Calculated properties

| compound | symmetry | case | method | d(Se–Ga) for the 3 closest Ga atoms [Å] | Se–Ga bond-stretching force constant (3 nearest Ga neighbours) [eV/Å²] | Se–Ga distance (4th nearest Ga atom) [Å] | bond-stretching force constant k between Se and its 4th closest Ga atom [eV/Å²] |
|---|---|---|---|---|---|---|---|
| wurtzite GaN | P63mc | Se on N's site, charge +1 | DFT-r2SCAN | 2.31 | 9.2 | 2.34 | 8.3 |